First-principles data

With LAK ΔSCF on r²SCAN geometries, we obtain for an O atom (neighbours Zn at 1.90 Å (which has 4 O), Zn at 1.92 Å (5 O), Zn at 1.96 Å (4 O); 2.74 Å from the defect) at an O vacancy holding two H (charge 0; as two H on metals; the missing O was bonded to 1 Ga and 3 Zn; nearest metals Ga at 1.6 Å, Zn at 2.1 Å, Zn at 2.2 Å, Zn at 3.0 Å and Zn at 3.5 Å) in non-crystalline Ga-Zn oxide of metal composition Ga:Zn = 1:5 (remark: not checked against measurements; a learned potential made the glass; includes a lasting rearrangement of the glass) a core-level O 1s binding-energy shift (relative to its element's mean in the defect-free film) of -0.95 eV.

Calculations on Hg at the In position in bixbyite In2O3 (charge 0, spin 1/2, on the In site with 6 O at a mean 2.19 Å, about C2 symmetry, nucleus: O with 3 In at 2.17 to 2.22 Å and 1 Hg at 2.25 Å, 2.81 Å from the atom with the most spin, mean of 2 alike) with PBEsol on HSE06 geometries yield an isotropic ¹⁷O hyperfine coupling a of -22.1 MHz, an axial ¹⁷O hyperfine coupling b (A∥ = a + 2b) of -24.4 MHz, a quadrupole coupling eQVzz/h of ¹⁷O of -2.06 MHz and a net spin on the atom (in its Voronoi cell) of 0.157 electrons.

Calculations on penetration of atomic fluorine into the silicon-terminated (112) surface of tetragonal-phase MoSi2 (most weakly bound atom of a 9.7 atoms/nm² F adlayer (8 per cell), the rest remaining adsorbed, from its most stable subsurface site within 2.15 Å of the surface to its most stable site at a depth of 2.15–4.3 Å) with r²SCAN+rVV10 on rescaled rev-vdW-DF2 geometries (remark: not checked against measurements; a whole plane shifted sideways, so it may depend on the slab's size; a lower route may have been missed) yield an overall barrier (without zero-point energy) of 1.34 eV.

With r²SCAN+rVV10, we obtain for a W atom (bonded to 5 Cl, and to O of the surface) of intact adsorbed WCl5 on α-cristobalite SiO2(101) with 4.9 single silanols per nm² (coverage 0.61 per nm²) a shortest bond length W-Cl of 2.24 Å, a longest bond length W-Cl of 2.35 Å, a bond length W-O (to the surface) of 2.24 Å and a height above the adsorbate-free surface's top heavy atom of 1.8 Å.

Calculations on an intermediate of the gas-phase protolysis WH2Cp2 + PH3 → WH2(PH2)Cp + CpH (on the singlet surface, with no reacting bonds present except the existing W–C and the new W–P) with ωB97X-D3(BJ) yield an entropy at 298 K and 1 bar relative to the separated reactants of -140.2 J/(mol K), a W-H distance (additional bond between the two reactants) of 1.70 Å, a W-H Mayer bond order (additional bond between the two reactants) of 0.87 and a total Hirshfeld charge on the first reactant's atoms of 0.24 e.

With LAK on r²SCAN geometries, we obtain for an In atom (bonded to 6 O; 2.63 Å from the defect) at interstitial H (charge +1; as a hydroxyl; nearest metals Ga at 2.4 Å, In at 2.6 Å, In at 2.7 Å, In at 3.4 Å and In at 3.6 Å) in non-crystalline In-Ga oxide of metal composition In:Ga = 3:1 (remark: such values missed their lab check, which had only other elements; a learned potential made the glass; the sign means little, as η is near 1) a quadrupole coupling C_Q of ¹¹⁵In of 227 MHz.

With hybrid DFT (HSE06), we obtain for Ca on Al's site next to interstitial Cu in alpha-Al2O3 (R-3c) (charge +1, spin 1/2, about C1 symmetry, nucleus: Al with 6 O at 1.81 to 2.01 Å and 1 Cu at 2.23 Å, 2.23 Å from the atom with the most spin) a quadrupole coupling eQVzz/h of ²⁷Al of -2.02 MHz, a field-gradient asymmetry η of 0.39, a net spin on the atom (in its Voronoi cell) of -0.004 electrons, a net s spin on the atom (in its PAW sphere) of -0.001 electrons, a net p spin on the atom (in its PAW sphere) of -0.001 electrons and a net d spin on the atom (in its PAW sphere) of -0.001 electrons.

Calculations on a surface Hf atom (bonded to 6 O, and to O of the adsorbate; 3.3 Å below the adsorbate-free surface's top heavy atom; one of 2 alike) beside intact adsorbed Ti(OMe)4 on a-HfO2 (6.7 OH/nm²) (coverage 0.84 × 10¹⁴ cm⁻²) with PBEsol ΔSCF on r²SCAN+rVV10 geometries (remark: its lab check passed, but had no case like this; one small patch, and a learned potential made the glass; its calibration, in a metal, may not carry over; a bond of the surface opens; less sure for a transition metal in a compound) yield a core-level Hf 4f7/2 binding energy (from the vacuum level of the adsorbate-free surface, calibrated to one measured line) of 20.15 eV.

With r²SCAN on HSE06 geometries, we obtain for the Mg-Ta pair (Mg_Zr–Ta_Zr) in monoclinic ZrO2 (P21/c) (charge -2, spin 1/2, about C1 symmetry, nucleus: Ta with 7 O at 2.00 to 2.25 Å, part of the defect and with the most spin) a net spin on the atom (in its Voronoi cell) of 0.573 electrons.

Calculations on a Ga atom (with a share of the trapped electrons; neighbours O at 1.87, 1.88 and 1.96 Å; nearest metal Zn at 2.49 Å; 1.74 Å from the defect) at an O vacancy (charge 0; the missing O was bonded to 2 In, 1 Ga and 1 Zn; nearest metals Zn at 1.7 Å, Ga at 1.7 Å, In at 2.4 Å, In at 2.4 Å and Ga at 3.3 Å) in a-In–Ga–Zn–O with cation ratio In:Ga:Zn = 4:1:1 with LAK on r²SCAN geometries (remark: such values missed their lab check; a learned potential made the glass) yield a quadrupole coupling C_Q of ⁷¹Ga of 22.4 MHz and a field-gradient asymmetry η of 0.53.

With rev-vdW-DF2, we obtain for a bilayer of boron phosphide on MoSSe (S-Mo-Se from the bottom) sliding from AbA Bc to AbA Ca stacking (sites lettered from the bottom, anions in capitals, strained to a common lattice) (remark: not checked against measurements) a lattice constant of 3.218 Å.

Calculations on a Zn atom (bonded to 4 O; 3.11 Å from the defect) at interstitial H (charge +1; as a hydroxyl; nearest metals In at 2.6 Å, In at 2.7 Å, In at 2.7 Å, Ga at 2.8 Å and In at 3.0 Å) in amorphous In-Ga-Zn oxide (In:Ga:Zn = 3:2:1) with DFT (r2SCAN) (remark: not checked against measurements; a learned potential made the glass; without the cell's charged background, about 0.2 eV higher per unit of positive charge; with the core hole its sign may differ) yield an initial-state Zn 1s binding-energy shift (relative to its element's mean in the defect-free film) of -0.61 eV and an initial-state Zn 1s binding-energy shift (relative to the same atom without the defect) of 0.12 eV.

With HSE06 ΔSCF on r²SCAN+rVV10 geometries, we obtain for a C atom (bonded to 3 H and N; one of 8 alike) of intact adsorbed Zr(NMe2)4 on clean Ge(100)-p(2×2) surface with asymmetric dimers (coverage 0.78 × 10¹⁴ cm⁻²) (remark: not checked against measurements) a core-level C 1s binding-energy shift (relative to C bonded to 3 H and N in gaseous Zr(NMe2)4, a mean over 8 such atoms) of -0.43 eV.

With DFT (PBEsol), we obtain for the band of the C-C stretch of CH2 bonded to C and Ru (mixed with the C-C stretch of CH3 bonded to C; one mode per cell) at the reacting site after the step Ru(dmbd)(CO)3 → Ru(dmbd)(CO)2* + CO* (dmbd = 2,3-dimethylbutadiene) on bare Mo(110) (1.1 nm² cell) (remark: such values missed their lab check in r2SCAN+rVV10; the product may have lower forms) a harmonic wavenumber of 1270 cm-1.

With PW6B95-D3(BJ)//ωB97X-D3(BJ), we obtain for the gas-phase ligand exchange TaH2Br3 + SiH4 → TaH3Br2 + SiH3Br (remark: not checked against measurements; the saddle lies below the separated products) an activation enthalpy at 298 K (from separated reactants, singlet path) of 73.5 kJ/mol.

Calculations on a 5-atom Rh cluster on bare IrO2(110) (lowest form found, unreacted with the surface) with r²SCAN+rVV10 (remark: this method missed its lab check; the thin slab distorts) yield a binding energy per atom against isolated adatoms (positive if bound) of 0.82 eV, an energy per atom relative to the bulk metal of 1.01 eV, a binding energy per atom against free atoms (positive if bound) of 4.77 eV and an energy to split into adsorbed clusters of 3 and 2 atoms of 1.52 eV.

With DD-RSH-CAM, we obtain for Ce at the Ta position in ferroelectric LiTaO3 (R3c) a distance from the Ce atom to its nearest neighbour, O (charge -2) of 2.22 Å and a displacement of the Ce atom from the lattice site (charge -2) of 0.10 Å.

With DFT (PBEsol), we obtain for Ni interface diffusion at the Rh(111) ∥ α-Al2O3(0001) CSL interface (Al-terminated) (3:1 coincidence cell, rotation angle 30°, Al2O3 strained by -2.2% and -2.2%) (remark: the same calculation in r2SCAN missed its lab check; an idealized interface; the cell's two interfaces act on each other across the thin layer) a migration barrier of the pair of substitutional Ni and a vacancy on Rh sites (along [-101]) of 1.62 eV, a migration barrier of the pair of substitutional Ni and a vacancy on Rh sites (along [1-21]) of 1.62 eV, a migration barrier of the Ni interstitial or interstitialcy (along [-101]) of 1.43 eV and a migration barrier of the Ni interstitial or interstitialcy (along [1-21]) of 1.43 eV.

With DFT (r2SCAN), we obtain for an O atom (bonded to 1 In and 3 Ga; 3.56 Å from the defect) at an O vacancy holding one H (charge -1; as H on metal; the missing O was bonded to 3 In and 1 Ga; nearest metals Ga at 1.8 Å, In at 2.2 Å, In at 2.4 Å, In at 2.7 Å and Ga at 2.8 Å) in non-crystalline In-Ga oxide of metal composition In:Ga = 1:2 (remark: such values missed their lab check; a learned potential made the glass; metals trap two of the electrons, and in HSE06 such forms are almost never as stable as charge +1; includes a lasting rearrangement of the glass) a quadrupole coupling C_Q of ¹⁷O of -3.11 MHz and a field-gradient asymmetry η of 0.18.

With harmonic transition-state theory on rev-vdW-DF2, we obtain for the reaction Ru(PhEt)(chd)* → Ru(cyclo[C(CH2CH2)CHCHCHCHCH])(chd)* + H* on Ru(10-15) precovered with 5.9 O per nm² (1.69 nm² cell, PhEt: ethylbenzene, chd: 1,3-cyclohexadiene) (remark: this method missed its lab check on clean surfaces' barriers; a bond is so stretched that an adsorbate may be little more than its pieces; the layer rearranges into a higher form than its reference, and a lower one may exist; the search may have missed a lower arrangement of the layer; may be too fast, as any rise to the separated fragments isn't counted) a log10 of the forward rate constant in s⁻¹ (200 °C) of 6.9, a log10 of the forward rate constant in s⁻¹ (300 °C) of 7.9 and a log10 of the forward rate constant in s⁻¹ (400 °C) of 8.5.

Calculations on wurtzite ZnO with 2.08% of the anions replaced by Se (Zn48O47Se cell at zero stress, uniform ferroelectric switching through the h-BN-like structure) with DFT (PBEsol) (remark: the same calculation in r2SCAN+rVV10 missed its lab check; real films switch at far lower fields) yield an intrinsic coercive field from the path's steepest slope (forward) of 19.6 MV/cm and an intrinsic coercive field from the path's steepest slope (backward) of 19.7 MV/cm.

Calculations on an ordered monolayer of the phosphonic acid C12H27O3P (R-PO(OH)2 → RPO3H* + ½ H2, R = dodecyl) on bare Ni(111) substrate (coverage 3.85 molecules nm⁻², 1 per surface cell) with r²SCAN+rVV10 on rev-vdW-DF2 geometries (remark: not checked against measurements) yield a reaction energy per molecule (from the uncoated surface and the gas, negative if favourable) of -2.74 eV and a work function of the uncoated surface of 5.00 eV.

Calculations on a Ga atom (neighbours O at 1.80, 1.84, 1.85 and 1.86 Å; nearest metal In at 2.97 Å; 4.5 Å from the defect) at an O vacancy holding one H (charge 0; as H on metal; the missing O was bonded to 2 Ga and 1 Zn; nearest metals Zn at 1.6 Å, Ga at 1.9 Å, Ga at 2.7 Å, Zn at 2.8 Å and Zn at 3.6 Å) in low-density amorphous InGaZnO4 (5.24 g/cm³) with DFT (r2SCAN) (remark: a learned potential made the glass; this form is never the stable one in HSE06) yield a net s spin on the atom (in its PAW sphere) of 0.003 electrons, a net p spin on the atom (in its PAW sphere) of 0.003 electrons and a net d spin on the atom (in its PAW sphere) of 0.001 electrons.

With DFT (LDA), we obtain for the anatase polymorph of TiO2 with 4 Zn and 8 Sb incorporated substitutionally at Ti sites for every 12 formula units (minimum-energy configuration among those tried, stress σ = 0, SG Cm, ideal anatase axes a ≤ b) (remark: the same calculation in r2SCAN+rVV10 missed its lab check; the gap is narrow, which makes responses unsure) a soft-mode share of the ionic permittivity along a of 0.29, a soft-mode share of the ionic permittivity along b of 0.21 and a soft-mode share of the ionic permittivity along c of 0.19.

Calculations on Os at the Al position in wurtzite AlN (total magnetic moment 1 μB for q = +2 and 0 μB for q = +1) with HISS (remark: from an extrapolated curve; such barriers missed their lab check, and real ones can be far lower) yield a classical capture barrier from the configuration-coordinate curves (hole capture at charge +1) of 0.36 eV.

Calculations on an O atom (bonded to 3 In and 1 Ga; 2.82 Å from the defect) at an O vacancy (charge +2; the missing O was bonded to 1 In and 2 Ga; nearest metals Ga at 2.6 Å, In at 2.7 Å, In at 2.9 Å, Ga at 2.9 Å and Ga at 3.5 Å) in non-crystalline In-Ga oxide of metal composition In:Ga = 2:1 with HSE06 on r²SCAN geometries (remark: such values missed their lab check; a learned potential made the glass; includes a lasting rearrangement of the glass) yield a quadrupole coupling C_Q of ¹⁷O of 3.66 MHz.

Calculations on a freestanding 0.62 nm (110) film of CoSi (P213) (12-layer slab, both surfaces Si-terminated, cut 0.58 Å above the underlying Co/Si layer, 3.7 H atoms/nm² ordered on the upper surface only, T = 300 K, transport along [001], atomic-sphere projection) with DFT (r2SCAN) (remark: magnetic here, unlike the bulk, perhaps spuriously; functionals differ widely on its moments) yield a share of the ballistic conductance (layer 6 from the top, Si) of 1.1 %, a share of the ballistic conductance (layer 7 from the top, Si) of 0.9 %, a share of the ballistic conductance (layer 8 from the top, Co/Si) of 10.9 %, a share of the ballistic conductance (layer 9 from the top, Co) of 11.0 %, a share of the ballistic conductance (layer 10 from the top, Co) of 6.6 % and a share of the ballistic conductance (layer 11 from the top, Co/Si) of 18.4 %.

Calculations on an O atom (bonded to 2 In, 1 Ga and 1 Zn; 3.11 Å from the defect) at an O vacancy with one H 3.0 Å away (charge -1; as H on metal; the missing O was bonded to 1 Ga and 2 Zn; the metals nearest to the vacant site are Ga at 1.6 Å, Zn at 1.7 Å, Zn at 2.0 Å, Zn at 3.0 Å and Zn at 3.2 Å) in amorphous In-Ga-Zn oxide (In:Ga:Zn = 5:1:3) with LAK on r²SCAN geometries (remark: such values missed their lab check; a learned potential made the glass; it may ionize in a larger cell; metals trap two of the electrons, and in HSE06 such forms are almost never as stable as charge +1) yield a quadrupole coupling C_Q of ¹⁷O of -1.53 MHz.

With PBEsol ΔSCF on r²SCAN geometries, we obtain for an O atom (bonded to 3 Hf at 2.02 to 2.26 Å; 2.4 Å from the defect's centre; 4.5 Å into the monoclinic HfO2(010) from the electrode's outer plane) at an O vacancy (4.4 Å into the monoclinic HfO2(010) from the electrode's outer plane) in a stack of monoclinic HfO2(010) between TiN(001) electrodes (remark: atoms' shifts narrowly missed their lab check; one small model of the interface; the stack has a lower, rebuilt form; the oxide's binding energies are probably too high) a core-level O 1s binding energy (from the Fermi level, calibrated to one measured line) of 531.08 eV.

With HSE06-D3(BJ)//r²SCAN+rVV10, we obtain for the reaction Ba* + 2 F* + 2 HI(g) → Ba vacancy + BaI2(g) + 2 HF(g) at a top Ba atom (originally bonded to 7 F) on BaF2(111) slab (A = 1.48 nm² per surface cell) (remark: r2SCAN+rVV10 missed its lab check on which materials etch) an overall reaction energy per atom removed of 4.96 eV.

With PBEsol ΔSCF on HSE06+D3(BJ) geometries, we obtain for a Mo atom (bonded to 1 F at 2.20 Å and 5 S at 2.37 to 2.39 Å; bonded to the added F; 3.1 Å into the monolayer MoS2 from the other interface) at an S vacancy with added 2 F (charge 0; 0.8 Å into the monolayer MoS2 from the interface) in a stack of SiO2 (amorphous) on MoS2 (monolayer) (remark: atoms' shifts narrowly missed their lab check; one small model of the interface) a core-level Mo 3d binding-energy shift (relative to the same atom without the defect) of 0.35 eV, an initial-state part of the Mo 3d shift (relative to the same atom without the defect) of 0.43 eV and a final-state (screening) part of the Mo 3d shift (relative to the same atom without the defect) of -0.08 eV.

Calculations on atomic chlorine adsorbed on Al-terminated NiAl(100) with r²SCAN+rVV10//rev-vdW-DF2 (remark: the same calculation in rev-vdW-DF2 missed its lab check) yield an adsorption energy (negative if bound) of -4.45 eV and a formation energy (against HCl(g) and H2(g)) of -2.18 eV.